| compound | space group | system | method | remark | result |
|---|---|---|---|---|---|
| triclinic Sm2Hg2W3O12(SO4) | P1 | - | the Bethe-Salpeter equation (on r²SCAN's bands) | - | Bethe-Salpeter binding energy E_b of the first singlet exciton 1.098 eV; energy of the first bright exciton relative to the lowest singlet exciton 136 meV; energy of the first non-dark singlet exciton relative to the lowest singlet 0.000 meV; energy of the lowest singlet exciton relative to the lowest triplet 624.1 meV |
| hexagonal LiMgTa2S4Cl | P-6c2 | temperature: 300 | Boltzmann equation in PET-MAD, on a structure that the potential relaxed and DFT didn't | - | isotropic average of the lattice thermal conductivity κ_l at 300 K from MLP-based BTE calculations 3.81 W/m-K; average isotopically pure lattice thermal conductivity at 300 K (BTE, machine-learning potential) 3.84 W/m-K; mode-averaged relative phonon linewidth ⟨Γ/ω⟩ (MLFF + BTE, 300 K) 2.38 %; wave-like tunneling fraction of κ_L at 300 K from the Boltzmann transport equation with a machine learning potential 7.52 %; relative contribution of four-phonon processes to the scattering of heat-carrying modes at 300 K, from the Boltzmann transport equation with a machine-learned potential 7.6 %; MFP below which phonons contribute 50% of κ_lat at 300 K (ML potential, BTE) 28.9 nm |
| trigonal NiPt2Al6 | P-3m1 | wavelength: 532, thickness: 10 | PBEsol, from the optical spectrum | - | Drude plasma frequency 7.23 eV |
| orthorhombic In5Ge5Si5AsP4 | Pmn2_1 | - | r²SCAN+rVV10 | without LO-TO splitting | ω_max(Γ) 455 1/cm |
| orthorhombic Sr3AgHBrF3 | Imm2 | - | r²SCAN, without spin-orbit coupling, at 300 K | - | m*_DOS,e 2.67 m0; valence-band DOS effective mass 1.71 m0 |
| LiVMoN3 | P63mc | - | DFT-r2SCAN | - | bulk modulus B_0 205 GPa |
| rock-salt MgS | Fm-3m | - | r²SCAN+rVV10 for the defects, against the other code's G0W0 band edges | - | p-type doping limit above the G0W0 VBM 0.60 eV; E_CBM(G0W0) − E_F at the n-type doping limit 0.36 eV |
| rhombohedral Sn2TeI2 | R-3m | - | DD-RSH-CAM with spin-orbit coupling | - | theoretical energy by which the lowest direct gap exceeds the band gap with the DD-RSH-CAM functional 0.00 eV |
| orthorhombic HgZn2S3 | Fdd2 | - | DFT-r2SCAN | - | lattice thermal conductivity κ_a at 300 K from r2SCAN BTE calculations 1.50 W/m-K; b-axis lattice thermal conductivity at 300 K from the Boltzmann transport equation with r2SCAN 1.69 W/m-K; κ_L along c at 300 K (r2SCAN-BTE) 1.88 W/m-K; κ-weighted median phonon MFP (r2SCAN, BTE, 300 K) 50.7 nm; mean κ_lat at 300 K with no phonon–isotope scattering (r2SCAN phonon BTE) 1.71 W/m-K; 4ph scattering rate Γ_4ph normalised by the total rate for heat-carrying modes at 300 K (BTE with r2SCAN force constants) 25.4 % |
| AlB2-type BaGa2 | P6/mmm | spin-orbit: if heavy | DFT-r2SCAN | - | 300 K resistivity of 8-nm-wide square nanowires from r2SCAN, corrected for spin-orbit interaction where applicable 81.6 micro-ohm cm |
| tetragonal vanadium oxyphosphate | P4/n | temperature: 300 | Boltzmann equation in PET-MAD, on a structure that the potential relaxed and DFT didn't | - | wave-like tunneling fraction of κ_L at 300 K from the Boltzmann transport equation with a machine learning potential 3.67 %; relative contribution of four-phonon processes to the scattering of heat-carrying modes at 300 K, from the Boltzmann transport equation with a machine-learned potential 8.5 %; MFP below which phonons contribute 50% of κ_lat at 300 K (ML potential, BTE) 29.1 nm; κ_lat (a axis, 300 K, MLIP-BTE) 10.92 W/m-K; lattice contribution to the thermal conductivity along b at 300 K (Boltzmann transport, ML interatomic potential) 10.92 W/m-K; c-axis lattice thermal conductivity at 300 K from the Boltzmann transport equation with a machine-learned potential 2.55 W/m-K |
| monoclinic CsGaTe2 | C2/c | - | DD-RSH-CAM with spin-orbit coupling | - | theoretical energy by which the lowest direct gap exceeds the band gap with the DD-RSH-CAM functional 0.36 eV |
| MgAgAs | F-43m | (331) surface | DFT-PBEsol | - | γ_surf 0.65 J/m² |
| Cs4CdBi2 | R-3m | - | DFT-HSE06 | - | theoretical minimum vertical gap between the valence and conduction bands 1.10 eV; theoretical band gap in the presence of spin-orbit coupling 0.64 eV |
| tetragonal Hf2MoTe2 | I4/mmm | - | r²SCAN+rVV10 | - | bulk modulus B_0 63 GPa |
| monoclinic NdCrOSeS | C2/m | - | DFT-r2SCAN | - | shear modulus 59 GPa; Young's modulus E 150 GPa |